DFT results

r2SCAN+U run on BaSr₂Fe₂O₆ (I4/mmm, #139), temperature: 300 K finished: phonon frequency at 50% of cumulative κ_lat (grain size 100 nm) = 84 cm⁻¹, phonon frequency at 90% of cumulative κ_lat (grain size 100 nm) = 349 cm⁻¹
r2SCAN meta-GGA run on CaZrRuO₆ (P3̄1c, #163), temperature: 300 K finished: phonon frequency at 50% of cumulative κ_lat (grain size 100 nm) = 59 cm⁻¹, phonon frequency at 90% of cumulative κ_lat (grain size 100 nm) = 192 cm⁻¹
r2SCAN meta-GGA run on K₂Ge(IO₃)₆ (R3̄, #148), temperature: 600 K finished: phonon frequency at 50% of cumulative κ_lat (grain size 100 nm) = 42 cm⁻¹, phonon frequency at 90% of cumulative κ_lat (grain size 100 nm) = 257 cm⁻¹
r2SCAN meta-GGA run on SrB2S4 (P21/c), at 300 K finished: phonon frequency at 50% of cumulative κ_lat (grain size 100 nm) = 63 cm⁻¹, phonon frequency at 90% of cumulative κ_lat (grain size 100 nm) = 314 cm⁻¹
r2SCAN+U run on MnO2 (I4/m), at 600 K finished: phonon frequency at 50% of cumulative κ_lat (grain size 100 nm) = 156 cm⁻¹, phonon frequency at 90% of cumulative κ_lat (grain size 100 nm) = 337 cm⁻¹
r2SCAN meta-GGA run on LaCrOS₂ (Pnma, #62), temperature: 300 K finished: phonon frequency at 50% of cumulative κ_lat (grain size 100 nm) = 88 cm⁻¹, phonon frequency at 90% of cumulative κ_lat (grain size 100 nm) = 239 cm⁻¹
r2SCAN meta-GGA run on Ba₂IrO₅ (Pnma, #62), temperature: 300 K finished: phonon frequency at 50% of cumulative κ_lat (grain size 100 nm) = 51 cm⁻¹, phonon frequency at 90% of cumulative κ_lat (grain size 100 nm) = 214 cm⁻¹
r2SCAN+rVV10 run on K₂SiP₂ (Ibam, #72), temperature: 300 K finished: phonon frequency at 50% of cumulative κ_lat (grain size 100 nm) = 71 cm⁻¹, phonon frequency at 90% of cumulative κ_lat (grain size 100 nm) = 333 cm⁻¹
r2SCAN+rVV10 run on InGaSeS₂ (Cmc2₁, #36), temperature: 600 K finished: phonon frequency at 50% of cumulative κ_lat (grain size 100 nm) = 45 cm⁻¹, phonon frequency at 90% of cumulative κ_lat (grain size 100 nm) = 106 cm⁻¹
r2SCAN+rVV10 run on TlTmSe₂ (R3̄m, #166), temperature: 600 K finished: phonon frequency at 50% of cumulative κ_lat (grain size 100 nm) = 52 cm⁻¹, phonon frequency at 90% of cumulative κ_lat (grain size 100 nm) = 148 cm⁻¹
r2SCAN+U run on hetaerolite (ZnMn₂O₄), temperature: 300 K finished: phonon frequency at 50% of cumulative κ_lat (grain size 100 nm) = 98 cm⁻¹, phonon frequency at 90% of cumulative κ_lat (grain size 100 nm) = 330 cm⁻¹
r2SCAN+rVV10 run on NbS₂Br₂ (C2/m, #12), temperature: 300 K finished: phonon frequency at 50% of cumulative κ_lat (grain size 100 nm) = 52 cm⁻¹, phonon frequency at 90% of cumulative κ_lat (grain size 100 nm) = 109 cm⁻¹
r2SCAN meta-GGA run on Gd2HfO5 (Cmcm), at 300 K finished: phonon frequency at 50% of cumulative κ_lat (grain size 100 nm) = 77 cm⁻¹, phonon frequency at 90% of cumulative κ_lat (grain size 100 nm) = 211 cm⁻¹
r2SCAN+U run on MgNi₄O₈ (R3̄m, #166), temperature: 600 K finished: phonon frequency at 50% of cumulative κ_lat (grain size 100 nm) = 125 cm⁻¹, phonon frequency at 90% of cumulative κ_lat (grain size 100 nm) = 344 cm⁻¹
r2SCAN+rVV10 run on SrCaSeS (R3m), at 300 K finished: phonon frequency at 50% of cumulative κ_lat (grain size 100 nm) = 82 cm⁻¹, phonon frequency at 90% of cumulative κ_lat (grain size 100 nm) = 152 cm⁻¹
r2SCAN+U run on Mn₂O₃F (Amm2, #38), temperature: 300 K finished: phonon frequency at 50% of cumulative κ_lat (grain size 100 nm) = 154 cm⁻¹, phonon frequency at 90% of cumulative κ_lat (grain size 100 nm) = 328 cm⁻¹